{"compound": "TiZn2", "space_group": "Fd-3m", "system": "started as R32", "method": "PBEsol", "density of states within about 0.4 eV of the Fermi level [states/eV per atom]": 0.741, "spin polarisation near the Fermi level [%]": -13.81, "largest spin moment on one atom [μB]": 0.770, "energy relative to the P63/mmc structure [meV/atom]": -17.42}